Calculated properties

Si2N2O [Cmc2_1], defect pair of a F dopant on an O site and an O-site vacancy, in the q = -1 charge state by r2SCAN meta-GGA (remark: such values missed their lab check; the frozen core may make Si's shifts 10 to 20% too large) => initial-state ΔBE(Si 2p) vs. defect-free crystal (single atom at r = 1.4 Å from defect center) -0.74 eV, initial-state ΔBE(Si 2p) vs. defect-free crystal (single atom at r = 1.6 Å from defect center) -1.02 eV, initial-state ΔBE(Si 2p) vs. defect-free crystal (single atom at r = 2.6 Å from defect center) -0.74 eV, initial-state ΔBE(Si 2p) vs. defect-free crystal (single atom at r = 2.7 Å from defect center) -0.60 eV, initial-state ΔBE(Si 2p) vs. defect-free crystal (single atom at r = 3.9 Å from defect center) -0.76 eV
diamond cubic Si [Fd-3m], defect pair of As at a substitutional site and Cl in an interstitial position, in the q = 0 charge state by r2SCAN meta-GGA (remark: such values missed their lab check; one k-point can split like atoms by about 0.3 eV; the frozen core may make Si's shifts 10 to 20% too large) => initial-state Si 2p core-level binding-energy shift relative to the perfect crystal, averaged over 3 atoms 4.2 Å from the defect center -0.03 eV, initial-state ΔBE(Si 2p) vs. defect-free crystal (single atom at r = 4.4 Å from defect center) 0.00 eV, initial-state Si 2p core-level binding-energy shift relative to the perfect crystal, averaged over 2 atoms 4.5 Å from the defect center -0.01 eV, initial-state Si 2p core-level binding-energy shift relative to the perfect crystal, averaged over 2 atoms 5.9 Å from the defect center -0.20 eV, initial-state ΔBE(Si 2p) vs. defect-free crystal (single atom at r = 6.1 Å from defect center) -0.23 eV, initial-state ΔBE(Si 2p) vs. defect-free crystal (single atom at r = 6.3 Å from defect center) -0.17 eV
β-Si3N4, Mg dopant on a Si site, in the q = -2 charge state by r2SCAN meta-GGA (remark: such values missed their lab check; the frozen core may make Si's shifts 10 to 20% too large) => initial-state Si 2p core-level binding-energy shift relative to the perfect crystal, averaged over 2 atoms 2.9 Å from the defect center -1.47 eV, initial-state Si 2p core-level binding-energy shift relative to the perfect crystal, averaged over 3 atoms 3.0 Å from the defect center -1.41 eV, initial-state Si 2p core-level binding-energy shift relative to the perfect crystal, averaged over 3 atoms 3.1 Å from the defect center -1.43 eV
alpha-quartz SiO2 [P3221], C on Si's site next to S on O's site, charge 0 by r2SCAN meta-GGA (remark: such values missed their lab check; the frozen core may make Si's shifts 10 to 20% too large) => initial-state ΔBE(Si 2p) vs. defect-free crystal (single atom at r = 2.6 Å from defect center) 0.07 eV, initial-state ΔBE(Si 2p) vs. defect-free crystal (single atom at r = 2.9 Å from defect center) 0.31 eV, initial-state ΔBE(Si 2p) vs. defect-free crystal (single atom at r = 3.1 Å from defect center) 0.29 eV, initial-state ΔBE(Si 2p) vs. defect-free crystal (single atom at r = 3.3 Å from defect center) 0.32 eV
4H-SiC [P63mc], Mg on Si's site, 4H polytype, charge -2, on the Si site with 4 C at 1.88 to 1.89 Å by r2SCAN meta-GGA (remark: such values missed their lab check; the frozen core may make Si's shifts 10 to 20% too large) => initial-state Si 2p core-level binding energy shift relative to the pristine crystal, averaged over 9 atoms at 3.1 Å from the defect center (lower value of 2 inequivalent site types at that distance) -0.97 eV, Si 2p BE(defective) − BE(pristine), initial state only, 2-atom mean for the higher-valued of 2 kinds of site at 3.1 Å from the defect centre -0.92 eV
HfSiO4 [I4_1/amd], O-site vacancy, in the q = +2 charge state by r2SCAN meta-GGA (remark: such values missed their lab check; the frozen core may make Si's shifts 10 to 20% too large) => initial-state ΔBE(Si 2p) vs. defect-free crystal (single atom at r = 2.5 Å from defect center) 0.99 eV, initial-state ΔBE(Si 2p) vs. defect-free crystal (single atom at r = 3.3 Å from defect center) 0.66 eV, initial-state ΔBE(Si 2p) vs. defect-free crystal (single atom at r = 5.2 Å from defect center) 0.79 eV
zincblende Si0.5Ge0.5, Si interstitial, ordered alloy phase, net charge 0 by r2SCAN meta-GGA (remark: such values missed their lab check; one k-point can split like atoms by about 0.3 eV; the frozen core may make Si's shifts 10 to 20% too large) => initial-state ΔBE(Si 2p) vs. defect-free crystal (single atom at r = 4.1 Å from defect center) -0.09 eV, initial-state ΔBE(Si 2p) vs. defect-free crystal (single atom at r = 4.2 Å from defect center) -0.07 eV